When the initial uptake of trimethylaluminium after the inhibitor bis(dimethylamino)dimethylsilane (100 Pa; a full layer wherever it stays) on pristine Cu(111) compared to a-SiO2 with a surface OH density of 4.1 per nm² (under 10 Pa of precursor) is calculated with transition-state theory on r²SCAN+rVV10 (no better than guessing on published processes) (remark: this method missed its lab check on sticking probabilities; first steps on ideal surfaces, not a film's selectivity; one patch of a glass that a learned potential made; the limits are for a further step that takes 1 s or no time; the slab has a lower form; this approach missed its lab check on selectivity; uptake on Cu(111) may be too high; uptake on SiO2 is rough), the lower estimate of log10 of the relative uptake rate, Cu(111) vs. SiO2, at T = 150 °C is -2.6, the lower estimate of log10 of the relative uptake rate, Cu(111) vs. SiO2, at T = 250 °C is 3.0, the lower estimate of log10 of the relative uptake rate, Cu(111) vs. SiO2, at T = 350 °C is 2.7, the maximum log10 ratio of uptake rates, Cu(111) over SiO2, at 150 °C (upper bound) is 6.0, the maximum log10 ratio of uptake rates, Cu(111) over SiO2, at 250 °C (upper bound) is 6.0 and the maximum log10 ratio of uptake rates, Cu(111) over SiO2, at 350 °C (upper bound) is 5.9.